La3Pt2Si4 (C2/m), neutral Pt vacancy, 27-atom cell
functional: DFT (PBEsol)
DOS near E_F (about ±0.4 eV): 0.625 states/eV per atom

PtPd6Au2(1 0 0) (C2/m, #12), d_slab = 16.7 Å
functional: DFT (PBEsol)
E_vac − E_F: 5.13 eV

L12 Pd3Sn, substitutional Mo impurity at the Pd site (Mo(Pd)), substitution level 1/24
functional: optB88-vdW
remark: doubtful: the moment doesn't fit the electron count, so bands are partly filled on this k-mesh
total spin moment per cell: 2.588 μ_B
maximum local spin moment: 1.337 μ_B

Ca4Ni (R-3m, #166), substitutional Zn impurity at the Ni site (Zn(Ni)), substitution level 1/7
functional: BEEF-vdW
DOS near E_F (about ±0.4 eV): 0.801 states/eV per atom

Sr2MgAu4Ge3 (P-4m2, #115), neutral Mg-on-Au antisite defect (Mg(Au)) (site 3 of 3), 30-atom supercell
functional: r2SCAN meta-GGA
DOS near E_F (about ±0.4 eV): 0.384 states/eV per atom

inverse Heusler Mn2CoSb, neutral Sb vacancy defect (v(Sb)), 32-atom cell, chemical potentials of the pure elements
functional: r2SCAN meta-GGA
remark: doubtful: the run may have ended in a false, metastable or unconverged electronic or spin state
formation energy: -2.63 eV

LaRhAsO(1 0 0) (P4/nmm, #129), d_slab = 6.1 Å
functional: DFT (PBEsol)
surface energy σ: 1.17 J m⁻²

HfZrCoSi2 (C2/m, #12), neutral Co-on-Hf antisite defect (Co(Hf)), 30-atom supercell
functional: r2SCAN+rVV10
spin polarisation near the Fermi level: -5.07 %
total spin moment per cell: 6.379 μ_B
maximum local spin moment: 1.829 μ_B